Calculated properties

crystal, space group, theory, result
Nb3Ru intermetallic, "Pm-3n, cubic", r²SCAN, mass density 9.291 g/cc; ⟨d_NN⟩ 2.646 Å; unit cell dimension a 5.139 Å; average distance d_avg from Ru to the 12 nearest atoms 2.873 Å
lithium niobium oxide (LiNbO3), "P4mm, tetragonal", HSE06+BSE, median photon energy of the optical transitions 7.342 eV
calcium palladium aluminum silicide (CaPdAlSi2), "I-4m2, tetragonal", HSE, mean density of states in a window of roughly ±0.2 eV centred on E_F 0.176 states/eV per atom; modulus of rigidity (Hill average) 54.59 GPa; Young's modulus (Voigt–Reuss–Hill average) 138.5 GPa; second-order elastic constant C11 165.1 GPa; second-order elastic constant C12 50.47 GPa; second-order elastic constant C13 66.21 GPa
YCu5 intermetallic, "F-43m, cubic", GGA-PBEsol, mean density of states in a window of roughly ±0.2 eV centred on E_F 0.560 states/eV per atom; direction-averaged Drude plasma frequency 3.204 eV; orientationally averaged ρλ figure of merit 18.29 10⁻¹⁶ Ω m²